At the DFT-r2SCAN level, an O vacancy with added NH near the interface of Al2O3 on Al0.25Ga0.75N(0001) (Al2O3/Al0.25Ga0.75N interface #1 (Ga-polar, (0001)), 0.8 Å on the amorphous Al2O3 side) (remark: one site in one model; a nearby site is lower; a lower state of another sort isn't counted; a lower structure may be missing; not checked against measurements) shows a NH-radical binding energy (bound if >0), q = +2 before and after binding of 2.43 eV, a binding energy (positive if bound) relative to a free NH radical, Fermi level at the VBM of Al0.25Ga0.75N of 2.49 eV and a passivation energy relative to a free NH radical (positive for binding), mid-gap Fermi level in Al0.25Ga0.75N of 5.39 eV.
According to HISS, a V_O–NH complex near the o-Hf0.5Zr0.5O2(100)/a-SiO2 interface (in orthorhombic Hf0.5Zr0.5O2, 0.3 Å from interface 1) (remark: one site in one model; a nearby site is lower; a lower state of another sort isn't counted; includes a wider rearrangement of the stack; its depth differs with its charge; not checked against measurements) has a NH-radical binding energy (bound if >0), q = +2 before and after binding of 1.74 eV.